Calculated properties

At the r²SCAN level, Sn<sub>2</sub>ZnBeAs<sub>4</sub> (I-4, no. 82) shows a density ρ of 5.35 g/cm^3, an energy relative to competing phases of 6 meV atom⁻¹ and an energy of cohesion of 3.14 eV atom⁻¹.
According to G₀W₀@r2SCAN (with r2SCAN's spin-orbit coupling added), Cs2K2ZnP2 (R-3m) has a computed E<sub>g</sub>^dir (G0W0+SOC) of 2.40 eV and a computed energy difference between the lowest direct and fundamental quasiparticle gaps (G₀W₀ including spin–orbit coupling) of 0.27 eV.